Simulation summary

## CoAuP (P4/nmm)
HISS+SOC results
density of states within about 0.2 eV of the Fermi level: 0.232 states/eV per atom

## ScCu2 (P6/mmm), on the lattice of ScZn2
DFT (r2SCAN) results
mean distance to the nearest neighbour: 2.644 Å
mean distance from the Cu site to its 3 nearest neighbours: 2.489 Å

## rhombohedral manganese cadmium selenide MnCdSe₂ (R3̄m, rhombohedral), on the lattice of MnHgSe2
DFT (r2SCAN) results
remark: without LO-TO splitting
highest zone-center phonon: 291 cm⁻¹

## orthorhombic cesium gold cadmium telluride CsAuCdTe₂ (Cmme, orthorhombic)
DFT (r2SCAN) results
hole mass (harmonic mean over directions): 0.619 m_e

## CsBe4P3 (P4/mmm), +2% uniaxial strain along [100], other dimensions held
DD-r²SCANH results
calculated smallest direct gap: 1.645 eV

## tetragonal lead tungsten nitride Pb₃W₂N₆ (I4/mmm, tetragonal)
OFR2 results
density of states within about 0.4 eV of the Fermi level: 0.105 states/eV per atom

## tetragonal Y-Ag-Cd compound Y₄AgCd (P4/mmm, tetragonal)
DFT-LDA results
volume: 25.5 Å³ per atom

## Ca2CuAuO4 (P4/mmm)
hybrid DFT (HSE06) results
elastic constant C33: 203.6 GPa
elastic constant C44: 19.88 GPa
Poisson's ratio (Hill average): 0.322